Computed values

| compound | theory | remark | result |
|---|---|---|---|
| fcc Al(100)/cubic Rb2S(111), coincidence cell 2 | r²SCAN+rVV10 | - | shortest interatomic distance across the interface 3.76 Å; interface dipole (ID) 1.38 eV |
| SiC(111)A (F-43m)/hexagonal GaN(0001)B, coincidence cell 3 | r²SCAN+rVV10 | - | interface separation energy 7.05 J/m2; shortest interatomic distance across the interface 1.82 Å; interface dipole (ID) 1.09 eV |
| δ-Ni2Si(100)/orthorhombic Ta3I7(001) | r²SCAN+rVV10 | - | shortest interatomic distance across the interface 2.45 Å; interface dipole (ID) -0.276 eV |
| hexagonal WS2(0001) on cubic MgAl2O4(111) | r²SCAN+rVV10 with HSE06 band edges | - | VBO (WS2 relative to MgAl2O4) 0.301 eV; CBO (WS2 relative to MgAl2O4) -5.46 eV |
| orthorhombic CuTe(001)/hexagonal BN(0001) | r²SCAN+rVV10 | this method failed a lab check: work of separation | interface separation energy 0.315 J/m2 |
| monolayer WSTe stacked on monolayer HfSeS | HSE06 with r²SCAN's spin-orbit shift | unreliable, as it has next to no gap | calculated band gap of HfSeS 1.41 eV; calculated band gap of WSTe 1.65 eV |
| tetragonal Ta3B2(100)/orthorhombic Cu2SnTe3(010) | r²SCAN+rVV10 | - | interface separation energy 3.05 J/m2; shortest interatomic distance across the interface 2.00 Å; contact potential difference Φ(Ta3B2) − Φ(Cu2SnTe3) -0.974 eV |
| L10 MnPt(101)/hcp Os(0001) | r²SCAN+rVV10 | - | interface separation energy 4.91 J/m2; shortest interatomic distance across the interface 2.73 Å; contact potential difference Φ(MnPt) − Φ(Os) -0.415 eV |
| Ge/MgS on a (110) GaAs substrate | HSE06 + spin-orbit coupling | - | VBO (Ge relative to MgS) 3.32 eV; calculated band gap of Ge 0.711 eV; calculated band gap of MgS 4.53 eV |
| tetragonal CuInS2(101)/cubic Si(100), coincidence cell 4 | r²SCAN+rVV10 | - | interface separation energy 1.52 J/m2; shortest interatomic distance across the interface 2.13 Å; interface dipole (ID) 0.651 eV |
| bilayer YTe2Se | r²SCAN+rVV10 | - | interlayer normal stiffness 58.8 GPa/nm; interfacial shear stiffness 15.4 GPa/nm; interlayer distance between facing atomic planes 3.73 Å |
| TiSe2/monolayer InSe contact | r²SCAN+rVV10 with HSE06 band edges | this method failed a lab check: a barrier's change between two contacts, against spectra | Schottky barrier Φn 1.32 eV; Schottky barrier Φp 1.10 eV |
| fcc Al(100)/hexagonal ZnO(10-10) | r²SCAN+rVV10 | this method failed a lab check: work of separation | interface separation energy 1.88 J/m2 |
| PbHfO3/LaScO3 on a (001) PbHfO3 substrate | a dielectric-dependent hybrid + spin-orbit coupling | this method failed a lab check: barrier for electrons | CBO (LaScO3 relative to PbHfO3) 1.79 eV |
| film of CsCl-type ThTe(110) on fergusonite GdNbO4(010) | r²SCAN+rVV10 with HSE06 band edges | this method failed a lab check: a barrier's change between two metals on one substrate; 4f levels left out | Schottky barrier Φn 0.498 eV; Schottky barrier Φp 4.69 eV |
| R-3m RbSmO2(0001) on Fm-3m ZrO2(111) | r²SCAN+rVV10 with HSE06 band edges | 4f levels left out | VBO (RbSmO2 relative to ZrO2) 3.94 eV; CBO (RbSmO2 relative to ZrO2) 3.83 eV |
| trigonal CaO2H2(0001) on hexagonal ZnO(10-10) | r²SCAN+rVV10 with HSE06 band edges | - | VBO (CaO2H2 relative to ZnO) -1.56 eV; CBO (CaO2H2 relative to ZnO) 2.06 eV |
| cubic BAs(110) on cubic PbSe(100) | r²SCAN+rVV10 with HSE06 band edges | - | VBO (BAs relative to PbSe) -0.336 eV; CBO (BAs relative to PbSe) 1.11 eV |
| Pnma Cr3C2(001) on F-43m GaP(100) | r²SCAN+rVV10 with HSE06 band edges | this method failed a lab check: a barrier's change between two metals on one substrate | Schottky barrier Φn 1.69 eV; Schottky barrier Φp 0.525 eV |
| cubic PbTe(100) on PbFCl-type BaHBr(001) | r²SCAN+rVV10 with HSE06 band edges | - | VBO (PbTe relative to BaHBr) 1.78 eV; CBO (PbTe relative to BaHBr) -1.91 eV |
| monolayer arsenene on VS2 | r²SCAN+rVV10 with HSE06 band edges | this method failed a lab check: a barrier's change between two contacts, against spectra | Schottky barrier Φn 1.57 eV; Schottky barrier Φp 0.535 eV |
| tetragonal Cu2HgGeS4(001) on tetragonal InGaP2(001) [zincblende (100)] | r²SCAN+rVV10 with HSE06 band edges | - | VBO (Cu2HgGeS4 relative to InGaP2) -0.859 eV; CBO (Cu2HgGeS4 relative to InGaP2) -1.56 eV |
| rhombohedral MgB9N(01-15) on tetragonal CuInS2(103) | r²SCAN+rVV10 with HSE06 band edges | - | VBO (MgB9N relative to CuInS2) 0.442 eV; CBO (MgB9N relative to CuInS2) 1.61 eV |
| monolayer BiI3 stacked on monolayer HfNBr | r²SCAN+rVV10 with HSE06 band edges | this method failed a lab check: barrier for holes | VBO (HfNBr relative to BiI3) -0.187 eV |